{"compound": "CuAu4Si", "space_group": "P-1", "method": "r2SCAN meta-GGA", "elastic constant C45 [GPa]": -3.9, "elastic constant C46 [GPa]": 1.1, "elastic constant C56 [GPa]": -7.1}
{"compound": "Li2InPaBr8", "space_group": "P2/m", "method": "r2SCAN+rVV10 shifted to the HSE06 gap", "RI (long-wavelength limit)": 2.04, "high-frequency relative permittivity": 4.18, "real part of the complex refractive index at 589 nm": 2.02, "long-wavelength birefringence": 0.271, "Δn(589 nm)": 0.114, "threshold energy for direct absorption of 1 per micrometer [eV]": 1.63}
{"compound": "Nb2O5", "space_group": "P1", "method": "r2SCAN meta-GGA", "elastic constant C11 [GPa]": 276, "elastic constant C12 [GPa]": 114, "elastic constant C13 [GPa]": 90.9, "elastic constant C22 [GPa]": 316, "elastic constant C23 [GPa]": 49.8, "elastic constant C33 [GPa]": 318}
{"compound": "Y2Zr2N3", "space_group": "C2/m", "method": "r2SCAN meta-GGA", "elastic constant C11 [GPa]": 273, "elastic constant C12 [GPa]": 80.8, "elastic constant C13 [GPa]": 104, "elastic constant C22 [GPa]": 304, "elastic constant C23 [GPa]": 82.3, "elastic constant C33 [GPa]": 336}
{"compound": "ZrCrMn", "space_group": "Pm", "method": "r2SCAN meta-GGA", "formation energy per atom [eV/atom]": -0.03}
{"compound": "YSc2Rh4Zn", "space_group": "R-3m", "method": "r2SCAN meta-GGA", "density of electronic states at εF [per eV per atom]": 0.27}
{"compound": "Zr2ZnGa3", "space_group": "Fmmm", "method": "r2SCAN meta-GGA", "interband ε2 averaged over 800–2500 nm": 25}
{"compound": "Hf3Pd4Sb4", "space_group": "I-42m", "method": "r2SCAN meta-GGA", "energy offset between the first and second valence bands [eV]": 0.00}